Calculated properties

Compound & Space group & Theory & Heat of formation [eV per atom] \\
\hline
Mg2HfTiIr2Zn2 & P-4m2, no. 115 & SevenNet-0 (machine-learned potential) & -0.5 \\